Simulation summary

Task: estimate the HSE06 result for Na1 O4 Se1 (P1̄, no. 2).
Answer: mean electron mass 0.84 m_e

Q: What does r²SCAN give for InGaSSe (P63mc)?
A: The mean electron mass is 0.19 m_e.

Q: What does SCAN+rVV10 give for Cu2 S2 Si1 Te2 Zn1 (C2, no. 5)?
A: The mean electron mass is 0.16 m_e.

Task: estimate the PBEsol result for Ra4SO3 (C2/m).
Answer: mean electron mass 0.27 m_e

Task: estimate the BEEF-vdW result for O3 Sr2 Zn1 (Immm, no. 71).
Answer: mean electron mass 0.39 m_e

Task: estimate the LDA result for Cu2Al2S3Te (C2).
Answer: mean electron mass 0.27 m_e

Q: What does r2SCAN+rVV10 give for Br6 Mn1 Pt1 (R3̄, no. 148)?
A: The mean electron mass is 1.40 m_e.

Task: estimate the PBEsol result for Cu1 Ga1 Mg2 S4 (I4̄2m, no. 121).
Answer: mean electron mass 0.20 m_e

Task: estimate the rVV10 result for Ge1 Li2 Pb1 S2 Se1 Te1 (Cm, no. 8) (remark: doubtful).
Answer: mean electron mass 0.35 m_e

Task: estimate the GLLB-SC result for Al2 Hf1 Ru1 (F4̄3m, no. 216) (remark: doubtful).
Answer: mean electron mass 0.34 m_e

Q: What does N12 give for Ag1 Li1 Sc2 Se3 Te1 (P1, no. 1)?
A: The mean electron mass is 1.26 m_e.

Task: estimate the PBEsol result for Ag2 Ca1 S4 Si1 (I222, no. 23).
Answer: mean electron mass 0.27 m_e